| crystal | space group | system | functional | remark | result |
|---|---|---|---|---|---|
| Au5InGe | P4/mmm | V(In)[0] center, 28-atom supercell | r2SCAN | - | average outward breathing displacement of the defect's nearest neighbours -0.078 Å; maximum host-atom displacement 0.087 Å |
| PtPd3 | P-6m2 | (11-20) surface plane, 6.8 Å thick | optB88-vdW | - | workfunction 4.96 eV |
| Ca3Pt6PdB2 | C2/m | - | r2SCAN-L | - | DOS within ~0.4 eV of E_F 0.263 states/eV per atom |
| FeZn2 | Cmcm | (001) surface plane, 12.6 Å thick | r2SCAN | - | workfunction 4.71 eV |
| BaRuIrGe2 | I-4m2 | (100) surface plane, 12.8 Å thick | vdW-DF2 | - | workfunction 3.50 eV |
| CrPt4Cu3 | C2/m | Ni substituting for Cu (next to 4 Cr and 8 Pt), 1 in 12 | HSE06 | - | DOS within ~0.4 eV of E_F 0.349 states/eV per atom; total magnetization of the cell 15.68 μ_B; maximum spin magnetic moment on a single atom 3.238 μ_B |
| BeNi2Si | P4/mmm | - | r2SCAN | - | DOS within ~0.4 eV of E_F 0.432 states/eV per atom |
| WPt2Ni | - | thin (100)-oriented layer, thickness ≈ 10 Å, indexed as {110} in the underlying tetragonal cell | PBEsol+DMFT | - | calculated energy gap 0.00 eV |
| ordered Hf0.5Zr0.5Mo2O8 | C2/m | - | optB88-vdW | doubtful: it includes the strain energy of another functional's geometry | ΔH_f -2.59 eV/atom |
| NiAl3 | Pnma | Cd substituting for Al (3-fold site), 1 in 24 | mBEEF | - | DOS within ~0.4 eV of E_F 0.292 states/eV per atom |
| LiCaN | P42/mmc | H(i)[0] center, 24-atom supercell | r2SCAN+rVV10 | doubtful | total magnetization of the cell 0.111 μ_B; maximum spin magnetic moment on a single atom 0.006 μ_B |
| ordered Cd0.2Zn0.8S0.6Se0.4 | I-4m2 | - | r2SCAN | - | calculated E_g^dir 1.878 eV |
| V2CuGa | P21/m | (010) surface plane, 4.7 Å thick | LDA | - | DOS within ~0.2 eV of E_F 0.806 states/eV per atom |
| Hf3Rh2CuGaAl2 | Cm | Sn(Al) center, 1 in every 6 substituted | r2SCAN | doubtful: the average over energy may be far from the value at the Fermi level itself, and can even change the other way | DOS within ~0.4 eV of E_F 0.316 states/eV per atom |
| Ba5P4 | Cmce | (001) surface plane, 16.7 Å thick | HSE12s | - | VBM depth below vacuum 2.29 eV |
| KPrO2 | R-3m | (11-20) surface plane, 3.6 Å thick | HSE06 | doubtful: the result may have an error that comes from the set-up or the analysis | maximum spin magnetic moment on a single atom 1.799 μ_B |
| chalcopyrite-type CuPN2 | - | Bi(P) center, 1 in every 8 substituted | BLYP | doubtful: it includes the strain energy of another functional's geometry | ΔE_sub 5.71 eV |
| WFe3 | Pm-3m | - | PBEsol | - | calculated energy gap 0.00 eV |
| Fe5AgPt3Ni | Pmm2 | - | HISS | doubtful: it includes the strain energy of another functional's geometry | mixing energy relative to Fe5Pt4Ni and Fe5Ag4Ni in the Pmmm structure -35.21 meV per atom |
| Y3PtNi8 | Cm | Y(Ni)[0] center (site 3 of 4), pure-element reservoirs, 36-atom supercell | PET-OMat-S (machine-learned potential) | - | defect formation enthalpy ΔH_f 1.43 eV |
| ordered ZrPdAgIn0.5Al0.5 | P-4m2 | V(Ag)[0] center, pure-element reservoirs, 32-atom supercell | r2SCAN | - | defect formation enthalpy ΔH_f 0.15 eV |
| SrAg3Ga2 | P-1 | Ga(Sr)[0] center, 24-atom supercell | r2SCAN | - | DOS within ~0.4 eV of E_F 0.409 states/eV per atom |
| ZrTa2N4 | Cmcm | V(N)[0] center (next to 2 Ta and 2 Zr), 42-atom supercell | r2SCAN | - | DOS within ~0.4 eV of E_F 0.338 states/eV per atom |
| SrYNi2Ge4 | C2 | Ba(Sr) center, 1 in every 4 substituted | HSE06 | - | DOS within ~0.4 eV of E_F 0.310 states/eV per atom |